Computed values

ScRhAl in Pnma by r²SCAN => optical absorption per unit volume of a small spherical particle in water between 400 and 700 nm 16 μm²/μm³, optical absorption per unit volume of a small spherical particle in water between 700 and 1350 nm 4.9 μm²/μm³
KErS2 in #166 by r2SCAN+rVV10 => potassium electric field gradient (V_zz) -2.03 ×10²¹ V/m², η_Q(K) 0.00, absolute value of eQV_zz/h at the potassium nucleus 2.95 MHz, highest zero-field quadrupole resonance frequency of the K nuclei 1.48 MHz, sulfur electric field gradient (V_zz) -0.107 ×10²¹ V/m², η_Q(S) 0.00
Hf3N2 in #160 by r²SCAN => theoretical energy gap including spin-orbit interaction 0.00 eV
TbZnPO in #166 by r²SCAN => avg. Bader charge (Tb) 2.07 e, avg. Bader charge (Zn) 0.65 e, avg. Bader charge (P) -1.31 e, avg. Bader charge (O) -1.41 e
Zr10RhSnSb4 in I422 by r²SCAN => rhodium electric field gradient (V_zz) 5.70 ×10²¹ V/m², η_Q(Rh) 0.00, tin electric field gradient (V_zz) 7.24 ×10²¹ V/m², η_Q(Sn) 0.00, antimony electric field gradient (V_zz) 12.3 ×10²¹ V/m², η_Q(Sb) 0.83
C13H13Cl2CuN3OS in #2 by r2SCAN+rVV10 => mean Bader atomic volume of chlorine 30.4 Å3
Ti4MnIn3 in #123 by r²SCAN => ω_p 2.80 eV, Fermi velocity v_F (rms) 3.02 ×10⁵ m/s, product of electrical resistivity ρ and carrier mean free path λ 20.3 ×10⁻¹⁶ Ω m², minimum plasma energy ħω_p 1.59 eV, plasma frequency along the direction where it is highest 3.24 eV, electrical resistivity times electron mean free path (ρ·λ) for transport along the best axis 15.5 ×10⁻¹⁶ Ω m²
CaCuBi in F-43m by r2SCAN+rVV10 => nearest-neighbour bond length d(Ca–Cu) 2.86 Å, nearest-neighbour bond length d(Cu–Bi) 2.86 Å
Sr13Al6Si8O in #12 by r²SCAN => avg. Bader charge (Sr) 1.36 e, avg. Bader charge (Al) 0.49 e, avg. Bader charge (Si) -2.38 e, avg. Bader charge (O) -1.54 e
V3Ru4Ge in #166 by r²SCAN => electron occupation of the 4p subshell per germanium atom 2.9, barycentre of the filled part of the Ge 4p band referenced to the Fermi energy -5.00 eV
Co3Zn5 in #69 by r²SCAN => Co 3d contribution to N(E_F) in states per eV per Co atom 0.80, Zn 3d contribution to N(E_F) in states per eV per Zn atom 0.008
UIrAl in #189, recoil-free γ-ray resonance absorption by iridium-193 by r²SCAN => average isomer shift relative to Ir metal 2.07 mm/s
Ca2ZnGe2 in #12 by r²SCAN => DOS at E_F 0.13 per eV per atom
Sc2BiP in #166 by HSE06 => theoretical energy gap including spin-orbit interaction 0.00 eV
C12H14O4S3 in P-1 by r2SCAN+rVV10 shifted to the HSE06 gap => photon energy at which the direct absorption coefficient reaches 1 μm⁻¹ 3.47 eV, theoretical onset energy in excess of the band gap E_g 0.07 eV, photon energy at which the direct absorption coefficient reaches 10 μm⁻¹ 3.48 eV, direct-transition absorption coefficient α(589 nm) 0.00 per μm, ideal solar cell efficiency for a 0.5 μm thick absorber with direct absorption only 1.4 %
ordered Ba0.5Sr0.5S in #166 by r2SCAN+rVV10 => electron occupation of the 5p subshell per barium atom 6.0, DOS-weighted average of E − E_VBM over occupied Ba 5p states -11.56 eV, electron occupation of the 3p subshell per sulfur atom 5.5, DOS-weighted average of E − E_VBM over occupied S 3p states -0.92 eV